Q: What does TM give for Sr3PbSe4 (P4/mmm)?
A: The mean electron mass is 0.20 m_e.

Q: What does GGA-PBEsol give for VNi2Al (Fm-3m)?
A: The volume is 11.8 Å³/atom.

Q: What does GGA-PBEsol give for Pt2Cu5Ni (I4/mmm) (+2% biaxial strain in the (100) plane)?
A: The energy relative to the unstrained cell is 9.735 meV/atom and the mean in-plane stress, positive in tension is 6.323 GPa.

Task: estimate the HSE result for KCN (Pmmn).
Answer: theoretical band gap 6.91 eV

Q: What does optB86b-vdW give for MgAg2HfTe4 (I-42m) (remark: doubtful: it includes the strain energy of another functional's geometry)?
A: The energy of formation is -0.38 eV/atom.

Task: estimate the r2SCAN+SOC result for CsSn4Bi3 (P4/mmm).
Answer: volume 37.7 Å³/atom

Q: What does GGA-PBEsol give for ZnIn2Se4 (P-42m)?
A: The hole mass (harmonic mean over directions) is 0.255 m_e, the shear modulus (Hill average) is 20.21 GPa, the Young's modulus (Hill average) is 51.59 GPa, the elastic constant C11 is 54.50 GPa and the elastic constant C12 is 30.26 GPa.

Task: estimate the DFT-LDA result for FrRbLuInI6 (F-43m).
Answer: hole mass (harmonic mean over directions) 0.485 m_e

Task: estimate the HSE06+D3(BJ) result for OsOCl2 (Immm).
Answer: density of states within about 0.2 eV of the Fermi level 0.172 states/eV per atom and mean Fermi velocity 10.33 10⁵ m/s

Task: estimate the r²SCAN result for RuAu (P4/nmm).
Answer: density of states within about 0.2 eV of the Fermi level 0.809 states/eV per atom, mean Fermi velocity 4.198 10⁵ m/s, shear modulus (Hill average) 67.62 GPa, Young's modulus (Hill average) 182.2 GPa, elastic constant C11 370.8 GPa and elastic constant C12 116.4 GPa

Q: What does TASK give for AgCuIn2Se4 (I-42m)?
A: The hole mass (harmonic mean over directions) is 0.227 m_e.

Q: What does Stillinger-Weber (force field) give for Cd3Hg2Zn3S8 (P3m1) (ε_biax = -1% in the (0001) plane)?
A: The lowest optical phonon at the zone centre (negative if imaginary) is 25.99 cm⁻¹.